First-principles data

| Crystal | Symmetry | Case | Method | Best-to-worst-axis S²σ ratio at 900 K from AMSET, at the electron concentration that maximizes the best-axis S²σ | Maximum n-type thermoelectric figure of merit at 900 K for an assumed κ$_L$ | Conduction-band deformation potential [eV] | Electronic dielectric constant supplied to AMSET |
|---|---|---|---|---|---|---|---|
| Sb3 Sc1 Te6 | No. 166 | temperature: 900, carriers: electrons, doping: 19 | r²SCAN | 15.4 | 0.98 | 0.4 | 21.3 |